DFT results

With PBEsol, we obtain for Ga4In3P6As in #160 (ε_biax = -3% in the (0001) plane) a lowest optical phonon at the zone centre (negative if imaginary) of 32.89 cm⁻¹.

With PBEsol, we obtain for CoNiZr4 in #97 a lowest optical phonon at the zone centre (negative if imaginary) of 106.1 cm⁻¹.